The (010) surface of Ti2NbMo3 (Amm2) (8.7 Å film) was studied in DFT-LDA, where its mean density of states in a window of roughly ±0.2 eV centred on EF equals 1.302 states/eV per atom. Within BLYP, monoclinic ordered InSn0.5Ge0.5Te2 (P2/m) is found to have a mean density of states in a window of roughly ±0.4 eV centred on EF of 0.422 states/eV per atom.